DFT results

When trigonal Ta4Si2CN [P-3m1, No. 164] is calculated with TPSS, the mean atomic volume is 13.7 A^3/atom.